First-principles data

Within RPBE, tantalum trialuminide (I4/mmm) (D022 structure, in uniaxial strain normal to (110), lateral lattice held) is found to have a true stress in tension at 18% strain of 23.0 GPa, a true stress in tension at 21% strain of 23.2 GPa, a true stress in tension at 24% strain of 22.9 GPa and a true stress in tension at 27% strain of 22.3 GPa.

Within r2SCAN + a Boltzmann size-effect model, BePd3 (Cmcm) ((100) top surface, current along [001], single crystal with fully diffuse surfaces) (remark: not checked against measurements; its bulk resistivity comes from a calculation that missed its lab check) is found to have an electrical resistivity at T = 295 K for a square cross-section interconnect line with 5 nm width of 37.5 micro-ohm cm, an electrical resistivity at T = 295 K for a square cross-section interconnect line with 10 nm width of 23.0 micro-ohm cm and an electrical resistivity at T = 295 K for a square cross-section interconnect line with 20 nm width of 15.4 micro-ohm cm.

Within PBEsol on HSE06 geometries, Al on Ga's site next to Mn on Ga's site in wurtzite GaN (P63mc) (charge -1, spin 5/2, about C1 symmetry, nucleus: Mn with 4 N at 2.07 to 2.08 Å, part of the defect and with the most spin) is found to have a net unpaired spin inside the atomic Voronoi polyhedron of 4.345 electrons.

Within HSE06+D3(BJ), a near-interfacial O_i defect in the a-HfO2/single-layer WSe2 heterostructure (0.2 Å into the monolayer WSe2 from interface 1, bonded to 1 Hf + 1 Se at charge 0, bonded to 3 Hf at charge -2) (remark: one site in one model; one charge is only metastable; the defect moves or rebonds away from this site; its depth differs with its charge; this method missed its lab check; includes rebonding) is found to have a vertical trap level above E_V of monolayer WSe2 for charge -1 to -2 of 1.38 eV, an energy gained by relaxing the defect in charge state -2 from the geometry of charge state -1 of 2.60 eV and a ΔQ (-1/-2) of 19.8 amu^½ Å.

Within r2SCAN-D4//ωB97X-D3(BJ), the gas-phase dissociative electron attachment e⁻ + Cr(C6H6)(CO)3 → Cr(C6H6)(CO)2⁻ + CO (remark: not checked against measurements; the double hybrid and the other functionals disagree) is found to have a thermodynamic threshold energy at 0 K of 0.99 eV.

Within PW6B95-D3(BJ)//ωB97X-D3(BJ), the gas-phase oxidative addition Rh(C2H4)(acac) + PH3 → RhH(C2H4)(acac)(PH2) (acac: acetylacetonate) (remark: the same calculation in ωB97M-V missed its lab check on transition metals' reaction enthalpies; the bond is only partly broken in the product) is found to have a Δ_rH(298 K) of -116.7 kJ/mol.

an individual Ru adatom on the (2×1) reconstruction of Si(100) with all dimer atoms singly H-terminated was studied in r2SCAN+rVV10 (remark: the adatom is metastable, as it's lower once it enters or rearranges the surface; it lies within the top layers, so is no ordinary adatom; functionals disagree on its spin), where its shortest distance to an Si atom at the most stable adsorption site equals 2.37 Å, its adsorption height at the most stable site, measured from the clean surface's topmost atom equals -2.63 Å, its QTAIM (Bader) charge at the minimum-energy site equals -0.29 e and its unsigned Hirshfeld spin moment of the adatom in its ground-state adsorption site equals 1.28 μ_B.

Ge(100)-(2×1), with one H on each dimer atom, after adsorbing 0.8 O per nm² (1.28 nm² cell) was studied in r2SCAN+rVV10 (remark: this method missed its lab check on level shifts), where its vacuum-level shift ΔE_vac from the unmodified surface, with the slab-interior potential as reference equals 0.02 eV.

A K interstitial (K_i) in antimonselite (antimony triselenide) was studied in r2SCAN+rVV10 with HSE06 band edges (remark: the carriers may be the host's own; a lower state may be missing; a further charge may be stable), where its only thermodynamically stable charge state equals 1 e.

Within LAK on r2SCAN geometries, an O atom (bonded to 2 Ga and 1 Zn; 3.00 Å from the defect) at an O vacancy with one H 2.3 Å away (charge -1; as H on metal; the missing O was bonded to 2 Ga and 1 Zn; the metals nearest to the vacant site are Ga at 1.6 Å, Ga at 1.8 Å, Zn at 2.5 Å, Zn at 2.9 Å and Zn at 3.3 Å) in amorphous Ga-Zn-O with Ga:Zn = 1:5 (remark: such values missed their lab check; a learned potential made the glass; metals trap two of the electrons, and in HSE06 such forms are almost never as stable as charge +1) is found to have a C_Q(¹⁷O) of -3.37 MHz.

the reaction SiH3CH3* → CH3* + SiH3* on Si-terminated C54-TiSi2(111) precovered with 8.8 Si per nm² (1.36 nm² cell) was studied in r2SCAN+rVV10//rev-vdW-DF2 (remark: not checked against measurements), where its Δ_rE for separately adsorbed species equals -0.77 eV.

Within DD-RSH-CAM, Sb on Ga's site in GaAl3P4 (P-43m) (an ordered alloy) is found to have a zero-phonon line (ZPL) for hole capture at q = +1 of 1.32 eV, a d_FC (hole capture, initial charge state +1) of 0.23 eV, a mean phonon energy of the q → q + 1 hole-capture transition with q = +1 of 42 meV, a lower bound to the Huang-Rhys S factor for hole capture at a centre in charge state +1 of 5.4, a classical barrier for nonradiative hole capture in charge state +1 of 1.32 eV and a peak emission energy E_em for hole capture at charge +1 (if radiative) of 1.09 eV.

Within PBEsol on HSE06 geometries, the complex formed by F on the O site and C on the O site (FO–CO) in bixbyite indium(III) oxide (Ia-3) (charge 0, spin 1/2, about C1 symmetry, nucleus: In with 5 O at 2.15 to 2.33 Å and 1 C at 2.21 Å, 2.21 Å from the atom with the most spin) (remark: this charge is never the stable one; the isotropic part lacks core polarization) is found to have a ¹¹⁵In isotropic hyperfine constant of 1.47 MHz and an axial hyperfine parameter b for indium-115 (with A∥ = a + 2b) of 14.7 MHz.

Ti on the Nb site (TiNb) in diniobium nitride (P-31m) was studied in r2SCAN meta-GGA (remark: not checked against measurements), where its solution energy of Ti relative to bulk Ti and bulk Nb equals -0.77 eV.

Within r2SCAN meta-GGA, an O atom (bonded to 1 Ga and 2 Zn; 2.80 Å from the defect) at an O vacancy holding two H (charge 0; as two H on metals; the missing O was bonded to 1 Ga and 2 Zn; nearest metals Ga at 1.8 Å, Zn at 2.0 Å, Zn at 2.1 Å, Zn at 2.8 Å and Zn at 3.7 Å) in amorphous Ga-Zn-O with Ga:Zn = 1:1 (remark: not checked against measurements; a learned potential made the glass; with the core hole its sign may differ) is found to have an initial-state contribution to the O 1s binding energy shift from the average over O atoms in the defect-free film of -0.27 eV and an O 1s BE shift (initial state only, same atom, defective minus pristine) of 0.06 eV.

Migration of the He interstitial in cobalt disilicide (Fm-3m) (on the way He takes a site of Co and pushes that atom out) was studied in PBEsol on rescaled r2SCAN geometries (remark: not checked against measurements), where its migration barrier for 3D diffusion without ZPE correction equals 2.47 eV and its 3D diffusion barrier with r2SCAN zero-point correction equals 2.46 eV.

AlN(10-10) with 4.3 × 10¹⁴ OH cm⁻² replaced by Br, starting from one OH per top Al and one H per top N (0.93 nm² cell) was studied in r2SCAN+rVV10 (remark: from a provisional projection; the starting surface has a lower form), where its avg. ICOHP (Al–N back bonds, intact), before modification, surface Al binding 1 added Br equals -5.43 eV and its average Al-N back-bond ICOHP after surface modification (unbroken bonds, surface Al with 1 added Br) equals -5.38 eV.

Within optB88-vdW//rev-vdW-DF2, CHNH* → CH* + NH* over NiAl(110) terminated by Al and Ni, Al(CH3) precoverage 5.3 nm⁻² (0.94 nm² cell) (remark: the same calculation in rev-vdW-DF2 missed its lab check on clean surfaces' barriers; an adsorbed state may be short-lived) is found to have an activation barrier for the back reaction starting from separately adsorbed products of 1.34 eV.

The complex formed by a missing Ga atom and Sn on the Ga site (VGa–SnGa) in gallium(III) arsenide (charge -1, spin 1/2, about C1 symmetry, nucleus: As with 4 Ga at 2.45 to 2.48 Å, 4.07 Å from the atom with the most spin, the lower in isotropic coupling's size of 2 such) was studied in DD-PBE0 on HSE06 geometries (remark: probably depends on the cell's size; sensitive to the k-mesh), where its net unpaired spin inside the atomic Voronoi polyhedron equals 0.036 electrons.

Within optB88-vdW on rev-vdW-DF2 geometries, an ordered monolayer of the phosphonic acid C6H7O3P (R-PO(OH)2 → RPO3* + H2, R = phenyl) on clean Rh(111) (4.6 molecules per nm², 2 per cell) (remark: not checked against measurements; noisy by about 0.05 eV) is found to have a substrate workfunction (WF) before SAM deposition of 5.47 eV.

A gain peak (mostly the rock of CH3 bonded to N) in the infrared difference spectrum (after less before, reacting groups only, field normal to the surface, 20 cm-1 line width) of the step SiMe3(NMe2) → SiMe3* + NMe2* on bare W(110) (1.1 nm² cell) was studied in r2SCAN+rVV10 (remark: such values missed their lab check in r2SCAN+rVV10; the product may have lower forms), where its harmonic vibrational wavenumber ν̃ equals 1188 1/cm.

a single Ge adatom on monolayer WSe2 was studied in rev-vdW-DF2 (remark: not checked against measurements), where its ΔE_ads from the free atom (negative = exothermic) equals -1.088 eV.

Within B3LYP-D4/C-PCM, the first intermediate in the dissolution of GeO2 in water, hydrolysing the Ge-O bond of the cluster model Ge(OH)3-OGe(OH)3 (4 further explicit waters, in pure water, associative path; at this point: adduct) is found to have an interatomic distance r(Ge-O) for the bond to the departing group of 1.788 Å.

Within r2SCAN+rVV10 + harmonic transition-state theory on rescaled rev-vdW-DF2 geometries and vibrations, penetration of atomic fluorine into the silicon-terminated (011) surface of PtSi (axes b < a < c, 1.3 F atoms/nm², from its most stable site on the surface to that up to 2.37 Å deep) (remark: not checked against measurements; the saddle leads to a state with a displaced host atom) is found to have a lg(k/s⁻¹) at 200 °C of -37.3, a lg(k/s⁻¹) at 300 °C of -28.6 and a lg(k/s⁻¹) at 400 °C of -22.5.

monolayer SnSiSSe in the SnS structure (Si, Se above, Sn, S below) (in a form with the polar displacement along the diagonal, on its own relaxed lattice) was studied in r2SCAN+rVV10 (remark: not checked against measurements; the gap closes away from the polar form, so it's sensitive to the k-mesh), where its total energy with respect to the polar structure equals 101.99 meV per 4-atom cell.

Within RPBE//rev-vdW-DF2, HfCpCl3 adsorbed on Si-terminated HfSi(210) (axes b < c < a) (remark: the same calculation in rev-vdW-DF2 missed its lab check) is found to have a ΔE_ads (negative for stable adsorption) of -0.47 eV and a reaction energy to form it from solid hafnium and gaseous CH4, HCl and H2 of 0.79 eV.

Fe on the Ga site (FeGa) in ordered Ga0.5Al0.5Sb (P-4m2) (an ordered alloy) was studied in DD-RSH-CAM (remark: spin-orbit coupling matters here, and is left out; may be too deep; less sure for a partly filled d or f shell; this method missed its lab check), where its acceptor ionization energy (0/-) equals 0.18 eV and its acceptor level (0/-) below E_c equals 0.98 eV.

Within G0W0@ωB97X-D3(BJ)//ωB97X-D3(BJ), gaseous Ti(CF3)Cl3 (name: trichloro(trifluoromethyl)titanium) (remark: not checked against measurements) is found to have a binding energy of occupied level 1, counted from the highest, with levels of like energy grouped of 11.6 eV, a binding energy of occupied level 2, counted from the highest, with levels of like energy grouped of 12.3 eV, a binding energy of occupied level 3, counted from the highest, with levels of like energy grouped of 12.8 eV, a binding energy of occupied level 4, counted from the highest, with levels of like energy grouped of 13.2 eV, a binding energy of occupied level 5, counted from the highest, with levels of like energy grouped of 13.3 eV and a binding energy of occupied level 6, counted from the highest, with levels of like energy grouped of 13.8 eV.

A Ga atom (bonded to 5 O; 3.96 Å from the defect) at an O vacancy holding two H (charge +2; as one H on metal and a hydroxyl; the missing O was bonded to 1 In, 1 Ga and 1 Zn; nearest metals Ga at 2.0 Å, In at 2.2 Å, Zn at 2.2 Å, Ga at 3.2 Å and Ga at 3.8 Å) in a-In–Ga–Zn–O with cation ratio In:Ga:Zn = 1:4:1 was studied in r2SCAN meta-GGA (remark: not checked against measurements; a learned potential made the glass; without the cell's charged background, about 0.2 eV higher per unit of positive charge; with the core hole its sign may differ), where its initial-state contribution to the Ga 1s binding energy shift from the average over Ga atoms in the defect-free film equals -0.40 eV and its Ga 1s BE shift (initial state only, same atom, defective minus pristine) equals 0.12 eV.

Co on the Ti site (CoTi) in rutile (titania) (charge +1, spin 1, about C1 symmetry, nucleus: Co with 6 O at 1.81 to 1.92 Å, part of the defect, 1.81 Å from the atom with the most spin) was studied in PBEsol on HSE06 geometries (remark: not checked against measurements; this charge is never the stable one), where its ⁵⁹Co NQCC equals -63.7 MHz.

Within HSE06 hybrid DFT, the complex formed by Lu on the Hf site and In on the Hf site (LuHf–InHf) in monoclinic hafnia (charge -1, spin 1/2, about C1 symmetry, nucleus: O with 3 Hf at 2.05 to 2.15 Å, 2.65 Å from the atom with the most spin) (remark: this charge is never the stable one) is found to have an a_iso(¹⁷O) of -15.0 MHz, an axial component of the ¹⁷O hyperfine tensor, (A∥ − A_iso)/2 of -13.3 MHz, a ¹⁷O NQCC of -1.47 MHz, a quadrupolar asymmetry parameter η_Q of 0.67, a net unpaired spin inside the atomic Voronoi polyhedron of 0.077 electrons and a s-orbital spin population in the atom's PAW sphere of 0.002 electrons.

Within DD-RSH-CAM, Sr on the Al site (SrAl) in Al3N4Y (Cm) (an ordered alloy, on the 2a site with 4 N neighbours at a mean 1.96 Å) (remark: a lower state may be missing; a further charge may be stable; this method missed its lab check) is found to have a max. stable charge state q of 1 e and a minimum stable charge q_min of -1 e.